DFT-PBE predicts that Cr1 Mn3 O8 (C2/m) (+1.6% axial strain along [001] at fixed cross-section) has an electronic density of states near the Fermi level (within about 0.4 eV) of 0.298 states/eV per atom, a spin polarization near the Fermi level of -45.16 %, a largest on-site spin moment of 2.548 μB, an energy difference ΔE with respect to the unstrained lattice of 1.831 meV atom⁻¹ and a uniaxial tensile stress (negative in compression) of 4.428 GPa.

DFT-PBE gives Ge3 N4 O2 Si1 (P1) an electron effective mass of 0.37 m_0.

DFT-PBE gives Y211 (Immm) (remark: doubtful) an electronic density of states near the Fermi level (within about 0.2 eV) of 0.101 states/eV per atom.

DFT-PBE predicts that a sheet of Se1 Te1 W1 (uniaxial ε = +1.5% along the shortest lattice translation) has a cell parameter a of 3.412 Å, a unit-cell edge length b of 6.255 Å, an average distance from each atom to its closest neighbor of 2.639 Å, a thickness between the outermost atoms of 3.762 Å, a distance from tellurium to the closest atom in its first coordination shell of 2.849 Å and a largest Te–ligand distance in the first coordination shell of 2.851 Å.

DFT (LDA) predicts that Cd4Se3S (Pm-3m) (-1% biaxial strain in the (001) plane) has an energy difference ΔE with respect to the unstrained lattice of 2.096 meV atom⁻¹ and an average in-plane stress (tensile positive) of -1.653 GPa.

DFT-PBE predicts that Au3 Ge1 Sn1 Zn3 (Pm) has an electronic density of states near the Fermi level (within about 0.2 eV) of 0.309 states/eV per atom.

DFT-PBE predicts that cubic boron phosphide ((001)-plane biaxial strain: +3%) has an energy difference ΔE with respect to the unstrained lattice of 22.80 meV atom⁻¹ and an average in-plane stress (tensile positive) of 10.30 GPa.

DFT-PBE gives C1 K1 P1 Ti2 (P4mm) ((110)-plane biaxial strain: -2.25%) (remark: doubtful) an electronic density of states near the Fermi level (within about 0.2 eV) of 0.328 states/eV per atom.